First-principles data

intermetallic CrIr7 (Fm-3m, no. 225), biaxially strained by +1.5% in the (111) plane by LDA (remark: doubtful) -> volume 14 Å³ per atom
RbLi2BiCl6 (R-3) by PBEsol -> volume 29 Å³ per atom
Sc7Ni2Te2 (scandium nickel telluride) (Imm2, no. 44), -1.5% strain applied along the [100] axis by PBEsol -> volume 21 Å³ per atom
In2Al5Sb6As (R3m, no. 160), biaxially strained by -3% in the (0001) plane by PET-MAD-S 1.6 (machine-learned potential) -> volume 29 Å³ per atom